Calculated properties

When Ni₇GeSb₂P₂ in I4/mmm, #139 is calculated with r2SCAN meta-GGA, the plasma frequency is 4.10 eV, the rms electron group velocity at EF is 4.60 ×10⁵ m/s, the ρλ is 16.3 ×10⁻¹⁶ Ω m², the minimum plasma frequency is 1.23 eV, the ωp,max is 4.95 eV and the best-axis ρλ is 11.4 ×10⁻¹⁶ Ω m². We ran r2SCAN meta-GGA on ZrSnSi₂O₇ in C2, #5 and found that its elastic constant C46 is 27.5 GPa. We ran r2SCAN meta-GGA on Mn4Al13Si4 in F-43m and found that its EFG tensor eigenvalue Vzz for Mn is -1.60 ×10²¹ V/m², its EFG asymmetry (Mn) is 0.36, its Mn NQCC (absolute value) is 12.8 MHz, its Mn NQR frequency ν_NQR (highest line) is 3.75 MHz, its EFG tensor eigenvalue Vzz for Si is -6.01 ×10²¹ V/m² and its EFG asymmetry (Si) is 0.06. We ran r2SCAN meta-GGA on Cu₂PSe₃ in Imm2, #44 and found that its Fermi-level density of states is 0.26 per eV per atom. We ran r2SCAN + spin-orbit coupling on C₆H₁₈N₄O₄ in P2₁/c, #14 and found that its valence-band spin splitting Δv is 0.00 meV, its k-linear spin-splitting coefficient of the valence band is 0.00 eV Å, its SOC-induced conduction-band spin splitting is 0.00 meV and its conduction-band spin-splitting constant α is 0.00 eV Å. When TbFe3(BO3)4 in P3121 is calculated with r2SCAN+U shifted to the HSE06 gap, the n(E ⊥ c) at 589 nm is 2.01 and the index of refraction along c at a wavelength of 589 nm is 1.92. When Sc₄PdPt₂ in R3̄m, #166 is calculated with r2SCAN meta-GGA, the Sc–Pt nearest-neighbor distance is 2.76 angstrom and the Sc–Pd nearest-neighbor distance is 2.84 angstrom. We ran r2SCAN meta-GGA on Rh₂Pd in P3̄m1, #164 and found that its spectral width of the hyperbolic regime is 0.00 eV and its average interband dielectric loss factor ε″ over the 800–2500 nm band is 86.